DFT results

With r2SCAN shifted to the HSE06 gap, we obtain for BaSi<sub>2</sub>TeO<sub>8</sub> (C2/m) a n (λ = 589 nm, E at 28° to a) of 1.70, an index of refraction for b-polarized light (589 nm) of 1.70 and a refractive index at 589 nm at 24° to the c axis of 1.77.

With DFT (r2SCAN), we obtain for Na<sub>3</sub>CmF<sub>8</sub> (I4/mmm) a minimum Cm–F interatomic distance of 2.20 Å and a d<sub>NN</sub>(Na–F) of 2.38 Å.

With DFT (r2SCAN), we obtain for BaIr12B6 (R-3m) an incompressibility of 275 GPa.

Calculations on V<sub>3</sub>Zn<sub>2</sub>N (P4<sub>1</sub>32) with DFT (r2SCAN) yield a shear modulus of elasticity of 136 GPa, a Young's modulus (Y) of 335 GPa, a Poisson coefficient of 0.23, a crystal density of 7.13 g/cm³, a bulk modulus −V(∂P/∂V) of 210 GPa and a universal elastic anisotropy index of 0.02.

With DFT (r2SCAN), we obtain for 119Sn Mössbauer spectroscopy of Li<sub>2</sub>Cr<sub>2</sub>SnO<sub>6</sub> (Cmce) a Sn isomer shift δ (vs. CaSnO<sub>3</sub> or SnO<sub>2</sub>) of 0.37 mm/s, a Mössbauer quadrupole splitting of tin of 1.07 mm/s, a V<sub>zz</sub> at the Sn nucleus of -11.9 ×10²¹ V/m² and a Sn-site field-gradient asymmetry parameter of 0.76.

With DFT (r2SCAN), we obtain for SrAu<sub>6</sub>Ge<sub>4</sub> (I-42m) a R(450 nm) of 62 %, a R(550 nm) of 63 %, a R(633 nm) of 64 % and a R(650 nm) of 64 %.

Calculations on BaMgPd (Cmcm) with r2SCAN+rVV10 yield an atomic volume of 30.7 Å³ per atom.

With DFT (r2SCAN), we obtain for Y<sub>8</sub>Ge<sub>5</sub>Sb (I-4) a saturation magnetic polarisation J<sub>s</sub> of 0.025 T and a Fermi-level spin polarization of 41 %.